CaMgAsI (space group #166) / r²SCAN+rVV10 / in-plane (ab) electron effective mass 0.32 m0 / effective electron mass in the c direction 3.4 m0
Ca2Ag3Ge2 (calcium silver germanide) (space group #12) / r2SCAN meta-GGA / average Bader charge of Ca 1.39 e / average Bader charge of Ag -0.43 e / average Bader charge of Ge -0.75 e